the Ag2CrGaF8 (010) surface (Cmmm) (film thickness 3.8 Å) was studied in PET-OMat-S (machine-learned potential), where its surface formation energy equals 0.1 J/m^2.

Within HSE06, the Ca2Pt2In (010) surface (C2/c) (film thickness 5.6 Å) (remark: doubtful: it includes the strain energy of another functional's geometry) is found to have a surface formation energy of 0.9 J/m^2.

the NaNiO2 (010) surface (Pmmn) (film thickness 11.3 Å) was studied in r²SCAN+rVV10 (remark: doubtful: a missing or small moment may come from starting with too little spin, or none), where its surface formation energy equals 0.4 J/m^2.

The (010) surface of Si2CGe (C2/m) (5.3 Å film) was studied in PBEsol, where its surface formation energy equals 0.9 J/m^2.

the Pd6Au5Ag (001) surface (P2/m) (film thickness 20.6 Å) was studied in HSE12s (remark: doubtful: it includes the strain energy of another functional's geometry), where its surface formation energy equals 1.0 J/m^2.

Within HSE06, the CaSe2O5 (001) surface (C2/c) (film thickness 5.4 Å) is found to have a surface formation energy of 0.2 J/m^2.

the Sc4Ru3Si (110) surface (P4/mmm) (film thickness 6.9 Å) was studied in HSE06 (remark: doubtful: it includes the strain energy of another functional's geometry), where its surface formation energy equals 2.0 J/m^2.

Within rev-vdW-DF2, the MgLaIrGe2 (100) surface (I-4m2) (film thickness 12.5 Å) (remark: doubtful: it includes the strain energy of another functional's geometry) is found to have a surface formation energy of 1.4 J/m^2.

The (10-11) surface of Ti2Au2C (R-3m) (5.2 Å film) was studied in PET-MAD-S 1.6 (machine-learned potential), where its surface formation energy equals 1.7 J/m^2.

the CaMgAg5 (100) surface (I-4m2) (film thickness 7.1 Å) was studied in PBEsol, where its surface formation energy equals 1.1 J/m^2.

Within SevenNet-l3i5+D3(BJ) (machine-learned potential), the KLiZnTe2 (100) surface (C2/m) (film thickness 18.0 Å) is found to have a surface formation energy of 0.4 J/m^2.

the LaAlWO6 (11-20) surface (P312) (film thickness 7.6 Å) was studied in r²SCAN+D3(BJ), where its surface formation energy equals 1.5 J/m^2.